Crystal, Symmetry, Case, Functional, Refractive index n at 157 nm (below the direct band gap), Birefringence at 157 nm (if below the direct band gap)
HBO2, P2_1, "gap: G0W0, wavelength: 157, thickness: 500", "r²SCAN+rVV10 with independent particles and G0W0's gap, at 157 nm", 1.70, 0.088